DFT results

## a-In₂O₃, In atom (with a share of the trapped electrons; neighbours O at 2.11, 2.15, 2.24 and 2.38 Å; nearest metal In at 3.15 Å; 2.01 Å from the defect) at an O vacancy (charge 0; the missing O was bonded to 4 In; nearest metals In at 2.0 Å, In at 2.1 Å, In at 2.3 Å, In at 2.8 Å and In at 3.4 Å)
LAK ΔSCF on r²SCAN geometries results
remark: not checked against measurements; a learned potential made the glass; the structure isn't a minimum in HSE06; it may ionize in a larger cell
core-level In 3d binding-energy shift (relative to its element's mean in the defect-free film): -0.17 eV